DFT results

According to DFT-r2SCAN, trigonal Y$_{2}$InN$_{3}$ [P-3m1] (at the lattice parameters of Sc$_{2}$InN$_{3}$) has a bulk modulus of 337 GPa. At the PBE+D3(BJ)-ATM level, cubic Au$_{3}$NbSe$_{4}$ [P-43m] shows a bulk modulus of 34 GPa. According to PET-OMat-S (machine-learned potential), orthorhombic PdAuSn$_{8}$ [C222] has a bulk modulus of 50 GPa. According to DFT-PBE, Ta [Im-3m] has a bulk modulus of 195 GPa. Experimentally, Ta (Im-3m) has a bulk modulus of 190 GPa (adiabatic).